DFT results

## Sn₂GeTe₆, freestanding sheet
DFT (LDA) results
formation energy per atom: 0.1 eV/atom

## ZrSnSe₄ (space group P2/m)
PBE+D3(BJ) results
formation energy per atom: -0.8 eV/atom

## CdHgSeTe (space group R3m)
MS2 results
remark: doubtful: it includes the strain energy of another functional's geometry
formation energy per atom: -0.3 eV/atom

## Na4SnO3 (space group Cc)
DFT-PBE results
remark: doubtful: it includes the strain energy of another functional's geometry
formation energy per atom: -1.4 eV/atom

## Ga2PAs (space group P-4m2)
DFT (LDA) results
remark: doubtful: it includes the strain energy of another functional's geometry
formation energy per atom: -0.3 eV/atom

## TiHf₂NbO₈ (space group C2/m)
AM05 results
remark: doubtful
formation energy per atom: -3.2 eV/atom

## InS (space group P-6m2)
PET-MAD-S 1.6+D3(BJ) (machine-learned potential) results
formation energy per atom: -0.8 eV/atom
measured: InS (Pnnm): formation enthalpy -133.9 kJ/mol (298 K)

## SnCuO₂ (space group P4mm)
PBE+D3(BJ) results
formation energy per atom: -0.8 eV/atom

## LuGaB₄ (space group Cmmm)
SevenNet-l3i5 (machine-learned potential) results
formation energy per atom: -0.3 eV/atom

## PtSeTe (space group P3m1)
r2SCAN+D3(BJ)-ATM results
formation energy per atom: -0.4 eV/atom

## Hf₂ZrTiCu₄Si₈ (space group I4mm)
DFT-r2SCAN results
remark: doubtful: it includes the strain energy of another functional's geometry
formation energy per atom: -0.5 eV/atom

## As₂Se₃, freestanding sheet
DFT-r2SCAN results
remark: doubtful: it includes the strain energy of another functional's geometry
formation energy per atom: -0.1 eV/atom

## spinel CuCrTiS₄ (space group Imma)
MACE-MPA-0 (machine-learned potential) results
formation energy per atom: -0.9 eV/atom

## InGaAl₂S₆ (space group Cm)
DFT-PBEsol results
formation energy per atom: -0.8 eV/atom

## CdMg₂HgSTe₃ (space group Pmm2)
MACE-MPA-0 (machine-learned potential) results
formation energy per atom: -0.7 eV/atom

## Ga3Al2As3Sb2 (space group R3m)
PBE+D3(BJ) results
remark: doubtful: it includes the strain energy of another functional's geometry
formation energy per atom: -0.2 eV/atom